ZrNi, thin (001)-oriented layer, ~8 Å thick, outermost Ni replaced by Pt by DFT-PBE → average nearest-neighbor distance 2.673 Å, thickness between the outermost atoms 6.234 Å, nearest-neighbor distance between a substituted site and the rest of the film 2.729 Å
orthorhombic Sr2AuC(001) surface (Cmcm), film 5.0 angstroms in thickness by DFT-PBEsol → average nearest-neighbor distance 2.689 Å, film thickness measured between the outermost atomic centers 2.957 Å, shortest interatomic distance d_min 2.594 Å
trigonal Cs2NaBr3(11-20) surface (P-3m1), film 7.1 angstroms in thickness by DFT-PBEsol → average nearest-neighbor distance 3.210 Å, film thickness measured between the outermost atomic centers 5.212 Å, shortest interatomic distance d_min 2.898 Å
rock-salt LaSb (Fm-3m), (001) surface, 16.4 Å film by DFT-PBE → average nearest-neighbor distance 3.235 Å, film thickness measured between the outermost atomic centers 13.17 Å, shortest interatomic distance d_min 3.180 Å
rhombohedral magnesium germanium nitride(11-20) surface (R-3m), film 8.9 angstroms in thickness by DFT-PBEsol → average nearest-neighbor distance 1.995 Å, film thickness measured between the outermost atomic centers 7.552 Å, shortest interatomic distance d_min 1.926 Å
orthorhombic Li4C2PN3(110) surface (Amm2), film 6.0 angstroms in thickness by DFT-PBEsol → average nearest-neighbor distance 1.586 Å, film thickness measured between the outermost atomic centers 5.373 Å, shortest interatomic distance d_min 1.218 Å
FeB-type YNi(001) surface (Pnma), film 10.8 angstroms in thickness by DFT-PBEsol → average nearest-neighbor distance 2.589 Å, film thickness measured between the outermost atomic centers 9.511 Å, shortest interatomic distance d_min 2.427 Å
trigonal PbSnSSe(11-20) surface (P3m1), film 4.1 angstroms in thickness by DFT-PBEsol → average nearest-neighbor distance 2.679 Å, film thickness measured between the outermost atomic centers 1.887 Å, shortest interatomic distance d_min 2.664 Å
monoclinic Al6As2PSb3(010) surface (Cm), film 12.5 angstroms in thickness by DFT-PBEsol → average nearest-neighbor distance 2.476 Å, film thickness measured between the outermost atomic centers 11.42 Å, shortest interatomic distance d_min 2.385 Å
MnP-type NiSi (Pnma), (001) surface, 13.8 Å film by DFT-PBEsol → average nearest-neighbor distance 2.259 Å, film thickness measured between the outermost atomic centers 12.32 Å, shortest interatomic distance d_min 2.222 Å
hexagonal titanium monosulphide(11-20) surface (P-6m2), film 11.3 angstroms in thickness by DFT-PBEsol → average nearest-neighbor distance 2.419 Å, film thickness measured between the outermost atomic centers 9.967 Å, shortest interatomic distance d_min 2.381 Å
TiNbSi4 (F222), (110) surface, 6.2 Å film by DFT-PBEsol → average nearest-neighbor distance 2.445 Å, film thickness measured between the outermost atomic centers 5.561 Å, shortest interatomic distance d_min 2.377 Å
Sn2S3Se (Pm), sheet, 3 layers by PBE+D3(BJ) → average nearest-neighbor distance 2.608 Å, thickness between the outermost atoms 14.94 Å, mean interlayer d-spacing 5.917 Å
Os4Cd3Si3 (C2/m), (100) surface, 7.0 Å film by DFT-r2SCAN → average nearest-neighbor distance 2.515 Å, film thickness measured between the outermost atomic centers 5.574 Å, shortest interatomic distance d_min 2.372 Å
D023 TiAl3 (I4/mmm), (100) surface, 5.8 Å film by DFT-PBE → average nearest-neighbor distance 2.757 Å, film thickness measured between the outermost atomic centers 4.167 Å, shortest interatomic distance d_min 2.707 Å
trigonal titanium(IV) oxide(10-11) surface (P3221), film 3.9 angstroms in thickness by DFT-PBEsol → average nearest-neighbor distance 1.866 Å, film thickness measured between the outermost atomic centers 2.003 Å, shortest interatomic distance d_min 1.863 Å